Calculated properties

Formula  Space group  Functional  Atomic volume [A^3/atom]
Sc2NiB6  Pmma  PBE  9.2
MgIrPdGa  F-43m  r2SCAN  14.4